Q: What does our DFT code (PBE) give for Ir3Ru/Ru(0001) (T = 160 °C, p = 10000 Pa) (remark: counted from water less hydrogen)?
A: The energy of adsorbed O is 0.78 eV.

Q: What does r2SCAN give for Li2PbZrF8 (I-4)?
A: The theoretical band gap is 5.56 eV.

Task: estimate the r2SCAN+rVV10 result for NdInTe4 (P4/nbm) (remark: 4f moments left out).
Answer: magnetic moment 0.00 μB/atom

Q: What does VASP (PBEsol, Makov-Payne) give for threefold vacancy beside Ti and Sc in HfO2 at Δμ(O) = −4.15 eV (remark: Fermi level 2 eV below the conduction edge)?
A: The formation energy is 0.909 eV.

Task: estimate the r2SCAN with core polarisation result for NV⁻ in diamond with cap Ge at (+2, +1, 0)% strain, 0.57% ¹³C.
Answer: contact coupling a of ¹³C at C1 152 MHz

Task: estimate the r2SCAN+rVV10 result for TlScF4 (C2/c).
Answer: theoretical band gap 4.78 eV

Task: estimate the a learned potential, which relaxed it where DFT didn't result for K2BaZnO3 (C2/m).
Answer: volume, as a learned potential alone relaxes it 17.98 Å³ per atom, formation energy, as a learned potential alone relaxes it -1.898 eV per atom and energy above rivals, as a learned potential alone relaxes it 35 meV per atom

Task: estimate the HSE06, with the vacuum from r2SCAN result for the (001) surface of Cd2GeS4 (I-4).
Answer: ionisation energy by HSE06 6.49 eV and electron affinity by HSE06 3.69 eV